First-principles data

1. SiO2(101) (α-cristobalite, 4.9 single silanols/nm²), band of the O-H stretch of weakly hydrogen-bonded OH bonded to Si (the higher in wavenumber of 2 such; 2 modes per cell) at the reacting site before the step Ge-O-H* + HfCl4 → Ge-O-HfCl3* + HCl (earlier: GeCl4 binds at O-H and loses Cl as HCl, then H2O replaces the grafted group's Cl with OH, releasing HCl (three times)), 1.6 nm² cell: rev-vdW-DF2 mean bond distance of the stretching bonds 0.976 angstrom